DFT results

YSc2Ru2 [P4/mbm] by r²SCAN => unscreened plasma frequency 3.42 eV, RMS Fermi velocity 4.48 ×10⁵ m/s, ρ_0 × λ 19.5 ×10⁻¹⁶ Ω m², minimum unscreened plasma frequency 3.11 eV, plasma frequency along the direction where it is highest 3.98 eV, ρλ product along the best axis 15.0 ×10⁻¹⁶ Ω m²
GaNb2Te4 [C2/m] by r²SCAN+rVV10 => unscreened plasma frequency 2.32 eV, RMS Fermi velocity 3.88 ×10⁵ m/s, ρ_0 × λ 38.2 ×10⁻¹⁶ Ω m², minimum unscreened plasma frequency 1.58 eV, plasma frequency along the direction where it is highest 3.24 eV, ρλ product along the best axis 21.0 ×10⁻¹⁶ Ω m²
Sc6PdCu5 [Cmmm] by r²SCAN => unscreened plasma frequency 4.39 eV, RMS Fermi velocity 4.53 ×10⁵ m/s, ρ_0 × λ 12.3 ×10⁻¹⁶ Ω m², minimum unscreened plasma frequency 4.08 eV, plasma frequency along the direction where it is highest 4.81 eV, ρλ product along the best axis 10.7 ×10⁻¹⁶ Ω m²
1T'-molybdenum(IV) telluride by r²SCAN+rVV10 => unscreened plasma frequency 1.00 eV, RMS Fermi velocity 2.12 ×10⁵ m/s, ρ_0 × λ 115 ×10⁻¹⁶ Ω m², minimum unscreened plasma frequency 0.78 eV, plasma frequency along the direction where it is highest 1.15 eV, ρλ product along the best axis 97.0 ×10⁻¹⁶ Ω m²
Au2Cu3Pt2 [C2/m] by r²SCAN => unscreened plasma frequency 5.81 eV, RMS Fermi velocity 7.16 ×10⁵ m/s, ρ_0 × λ 11.0 ×10⁻¹⁶ Ω m², minimum unscreened plasma frequency 5.21 eV, plasma frequency along the direction where it is highest 6.45 eV, ρλ product along the best axis 8.38 ×10⁻¹⁶ Ω m²
AlS2Zr6 [Pnnm] by r²SCAN => unscreened plasma frequency 2.37 eV, RMS Fermi velocity 2.87 ×10⁵ m/s, ρ_0 × λ 26.5 ×10⁻¹⁶ Ω m², minimum unscreened plasma frequency 1.40 eV, plasma frequency along the direction where it is highest 3.57 eV, ρλ product along the best axis 12.0 ×10⁻¹⁶ Ω m²
Mg3Au2Zn [P4/mmm] by r²SCAN => unscreened plasma frequency 7.79 eV, RMS Fermi velocity 12.3 ×10⁵ m/s, ρ_0 × λ 10.3 ×10⁻¹⁶ Ω m², minimum unscreened plasma frequency 7.20 eV, plasma frequency along the direction where it is highest 8.07 eV, ρλ product along the best axis 9.81 ×10⁻¹⁶ Ω m²
Mg4ZnGa3 [P4/mmm] by r²SCAN => unscreened plasma frequency 8.69 eV, RMS Fermi velocity 13.9 ×10⁵ m/s, ρ_0 × λ 9.53 ×10⁻¹⁶ Ω m², minimum unscreened plasma frequency 8.56 eV, plasma frequency along the direction where it is highest 8.92 eV, ρλ product along the best axis 9.28 ×10⁻¹⁶ Ω m²
Ta12W [R-3m] by r²SCAN => unscreened plasma frequency 2.51 eV, RMS Fermi velocity 2.85 ×10⁵ m/s, ρ_0 × λ 25.5 ×10⁻¹⁶ Ω m², minimum unscreened plasma frequency 2.11 eV, plasma frequency along the direction where it is highest 2.69 eV, ρλ product along the best axis 24.5 ×10⁻¹⁶ Ω m²
La2PRh [Amm2] by r²SCAN => unscreened plasma frequency 1.45 eV, RMS Fermi velocity 3.39 ×10⁵ m/s, ρ_0 × λ 85.3 ×10⁻¹⁶ Ω m², minimum unscreened plasma frequency 0.73 eV, plasma frequency along the direction where it is highest 1.75 eV, ρλ product along the best axis 55.3 ×10⁻¹⁶ Ω m²
IrMg4RuSi2 [P-6m2] by r²SCAN => unscreened plasma frequency 5.28 eV, RMS Fermi velocity 6.45 ×10⁵ m/s, ρ_0 × λ 13.7 ×10⁻¹⁶ Ω m², minimum unscreened plasma frequency 1.83 eV, plasma frequency along the direction where it is highest 6.34 eV, ρλ product along the best axis 10.2 ×10⁻¹⁶ Ω m²
Al3BaSi [I4mm] by r²SCAN => unscreened plasma frequency 4.28 eV, RMS Fermi velocity 7.02 ×10⁵ m/s, ρ_0 × λ 20.6 ×10⁻¹⁶ Ω m², minimum unscreened plasma frequency 2.65 eV, plasma frequency along the direction where it is highest 4.89 eV, ρλ product along the best axis 16.6 ×10⁻¹⁶ Ω m²